Computed values

[ωB97M-V//ωB97X-D3(BJ)] ligand redistribution MoF₅(g) + BH₃(g) → MoHF₄(g) + BH₂F(g) (remark: not checked against measurements): transition-state enthalpy at 298 K (relative to the separated reactants, doublet path, step 2 of 2) = -59.3 kJ/mol